With r2SCAN+rVV10, we obtain for SnTe₂Se₆ in C2/m a field gradient Vzz (Sn) of -1.47 ×10²¹ V/m², a field gradient's asymmetry (Sn) of 0.47, a field gradient Vzz (Te) of 2.35 ×10²¹ V/m² and a field gradient's asymmetry (Te) of 0.35.

With r2SCAN+rVV10, we obtain for BiInSnBr₆ in P3̄1c a field gradient Vzz (Bi) of 0.90 ×10²¹ V/m², a field gradient's asymmetry (Bi) of 0.00, a quadrupole coupling size (Bi) of 9.15 MHz, a highest NQR line (Bi) of 1.53 MHz, a field gradient Vzz (In) of 0.42 ×10²¹ V/m² and a field gradient's asymmetry (In) of 0.00.

With r2SCAN+rVV10, we obtain for CrPSe₃S in C2/m a field gradient Vzz (S) of 16.9 ×10²¹ V/m², a field gradient's asymmetry (S) of 0.24, a quadrupole coupling size (S) of 28.3 MHz and a highest NQR line (S) of 14.3 MHz.

Calculations on Li₃Y(BO₃)₂ in P2₁/c with r2SCAN yield a field gradient Vzz (Y) of -6.32 ×10²¹ V/m² and a field gradient's asymmetry (Y) of 0.82.

With r2SCAN, we obtain for CaFe2O4-type NaRh₂O₄ a field gradient Vzz (Na) of -0.21 ×10²¹ V/m², a field gradient's asymmetry (Na) of 0.70, a quadrupole coupling size (Na) of 0.521 MHz and a highest NQR line (Na) of 0.281 MHz.

Calculations on VFeNiRh in Pmmm with r2SCAN yield a field gradient Vzz (V) of -0.92 ×10²¹ V/m², a field gradient's asymmetry (V) of 0.69, a quadrupole coupling size (V) of 1.15 MHz, a highest NQR line (V) of 0.235 MHz, a field gradient Vzz (Fe) of -2.06 ×10²¹ V/m² and a field gradient's asymmetry (Fe) of 0.06.

Calculations on YIrAl in Pbcm with r2SCAN yield a field gradient Vzz (Y) of 7.60 ×10²¹ V/m², a field gradient's asymmetry (Y) of 0.46, a field gradient Vzz (Al) of -2.45 ×10²¹ V/m², a field gradient's asymmetry (Al) of 0.24, a quadrupole coupling size (Al) of 8.69 MHz and a highest NQR line (Al) of 2.58 MHz.

With r2SCAN, we obtain for Ba₄IrIn in C2/c a field gradient Vzz (In) of -6.75 ×10²¹ V/m², a field gradient's asymmetry (In) of 0.32, a quadrupole coupling size (In) of 126 MHz and a highest NQR line (In) of 20.8 MHz.

With r2SCAN, we obtain for Sc2Ta3C4 in C2/m a field gradient Vzz (Sc) of -2.15 ×10²¹ V/m², a field gradient's asymmetry (Sc) of 0.40, a quadrupole coupling size (Sc) of 11.4 MHz and a highest NQR line (Sc) of 2.41 MHz.

With r2SCAN, we obtain for CsK₂B₄PO₁₀ in P1̄ a field gradient Vzz (Cs) of 8.30 ×10²¹ V/m², a field gradient's asymmetry (Cs) of 0.93, a quadrupole coupling size (Cs) of 0.688 MHz, a highest NQR line (Cs) of 0.134 MHz, a field gradient Vzz (P) of 4.37 ×10²¹ V/m² and a field gradient's asymmetry (P) of 0.82.

With r2SCAN, we obtain for ScZr₃N in P2₁/c a field gradient Vzz (Sc) of -1.06 ×10²¹ V/m², a field gradient's asymmetry (Sc) of 0.94, a quadrupole coupling size (Sc) of 5.66 MHz, a highest NQR line (Sc) of 1.10 MHz, a field gradient Vzz (N) of 0.54 ×10²¹ V/m² and a field gradient's asymmetry (N) of 0.22.

Calculations on NaAgCa₂Br₆ in R3 with r2SCAN+rVV10 yield a field gradient Vzz (Na) of 0.125 ×10²¹ V/m², a field gradient's asymmetry (Na) of 0.00, a quadrupole coupling size (Na) of 0.315 MHz, a highest NQR line (Na) of 0.158 MHz, a field gradient Vzz (Ag) of 0.95 ×10²¹ V/m² and a field gradient's asymmetry (Ag) of 0.00.

With r2SCAN, we obtain for Mg₃Ga₄Ge₂ in P6̄2m a field gradient Vzz (Mg) of 0.29 ×10²¹ V/m², a field gradient's asymmetry (Mg) of 0.41, a quadrupole coupling size (Mg) of 1.37 MHz, a highest NQR line (Mg) of 0.400 MHz, a field gradient Vzz (Ge) of -6.60 ×10²¹ V/m² and a field gradient's asymmetry (Ge) of 0.00.

With r2SCAN, we obtain for Ca₂RhIrSb₂ in Ibam a field gradient Vzz (Ca) of -1.19 ×10²¹ V/m², a field gradient's asymmetry (Ca) of 0.06, a quadrupole coupling size (Ca) of 1.17 MHz, a highest NQR line (Ca) of 0.251 MHz, a field gradient Vzz (Rh) of 3.02 ×10²¹ V/m² and a field gradient's asymmetry (Rh) of 0.79.

With r2SCAN, we obtain for LiYb₂OsO₆ in P2₁/c a field gradient Vzz (Li) of 0.059 ×10²¹ V/m², a field gradient's asymmetry (Li) of 0.83, a quadrupole coupling size (Li) of 0.057 MHz and a highest NQR line (Li) of 0.032 MHz.

With r2SCAN, we obtain for MgBe₂P₂ in P3̄m1 a field gradient Vzz (Mg) of -0.133 ×10²¹ V/m², a field gradient's asymmetry (Mg) of 0.00, a quadrupole coupling size (Mg) of 0.638 MHz, a highest NQR line (Mg) of 0.191 MHz, a field gradient Vzz (Be) of 0.078 ×10²¹ V/m² and a field gradient's asymmetry (Be) of 0.00.